Crystal  Symmetry  Theory  Result
C9H3F5O2  P-1, No. 2  r2SCAN+rVV10  electron density of states mass 7.3 m_e; effective density of conduction states at 300 K 4.9e+20 per cm³; distance to the next conduction band 0.10 eV; hole mass 3.4 m_e; hole density of states mass 4.1 m_e; effective density of valence states at 300 K 2.1e+20 per cm³
Sc3RhZn  Cmcm  r2SCAN  states at the Fermi level 0.70 per eV per atom